V4C2N (C2/m, #12), without spin polarization / DFT (r2SCAN) / ΔH_f -0.8 eV atom⁻¹
barium diuranate (I41/amd, #141) / r2SCAN+U / magnetization M 0.0 μB/atom
KSiB2 (I4/mmm, #139) / DFT (r2SCAN) / ΔH_f 0.0 eV atom⁻¹
Be2ZnO3 (Cmc21, #36) / r2SCANh / magnetization M 0.0 μB/atom
Ra5SrO11 (P4/mmm, #123) / r2SCAN+rVV10 / ΔH_f -2.1 eV atom⁻¹
AuNiFe6 (I4/mmm, #139) / DFT (r2SCAN) / calculated band gap E_g 0.0 eV
U4Al13 (Im-3m) / DFT-PBE / magnetization M 0.0 μB/atom
VLiCl3 (P-31m, #162) / r2SCAN+U+rVV10 / magnetization M 0.0 μB/atom
copper monochloride (Fm-3m, #225) / r2SCAN+rVV10 / magnetization M 0.0 μB/atom
NaV2O4 (Pmc21) / r2SCAN+U / magnetization M 0.4 μB/atom
WHg3O6 (P42/mnm, #136), without spin polarization / DFT (r2SCAN) / density 10.23 g/cm3 / cohesive energy 3.73 eV atom⁻¹
VCrNaO4 (Imma, #74) / DFT (r2SCAN) / ΔH_f -2.4 eV atom⁻¹
Fe5GeTe2 (Cm, #8) / r2SCAN+rVV10 / V/N 18 Å³ per atom
HgCa2Ge (Fm-3m, #225) / hybrid DFT (HSE06) / calculated band gap E_g 0.1 eV
TlKBr2 (R-3m, #166) / r2SCAN+rVV10 / calculated band gap E_g 3.6 eV
CuBaSb (P63/mmc, #194) / HSE06 with spin-orbit coupling / minimum direct gap minus fundamental gap from HSE06 with spin-orbit coupling 0.42 eV / decrease in the HSE06 bandgap on including SOC 0.17 eV